compound	symmetry	functional	K/G	speed of longitudinal sound waves [km s⁻¹]	transverse sound velocity [km s⁻¹]	mean acoustic wave velocity [km s⁻¹]	Debye temperature θ$_{D}$ [K]	minimum lattice thermal conductivity [W/m-K]
rhombohedral Cr2 Mg1 Se6 Sn1	R3	DFT (r2SCAN)	1.89	4.76	2.65	2.95	313	0.71